Computed values

diamond cubic Si (Fd-3m), Cr on Si's site, charge 0, spin 1, about Td symmetry, nucleus: Si with 3 Si at 2.35 Å and 1 Cr at 2.44 Å, 2.44 Å from the atom with the most spin, mean of 4 alike by DD-PBE0 on HSE06 geometries (remark: may be spin-contaminated; the isotropic part lacks core polarization) → isotropic hyperfine constant a(²⁹Si) 65.4 MHz, silicon-29 dipolar hyperfine coupling constant (A∥ − A_iso)/2 8.56 MHz